## bare tetragonal SrTiO3(001), TiO2-ended, ordered monolayer of the phosphonic acid C10H6F17O3P (R-PO(OH)2 → RPO3H* + H*, R = 1H,1H,2H,2H-perfluorodecyl, H* on a surface anion)
optB88-vdW on rev-vdW-DF2 geometries results
remark: this kind of calculation missed its lab check
optimal packing density among 1.65, 2.2 and 3.3 (lowest energy per molecule): 3.30 molecules/nm²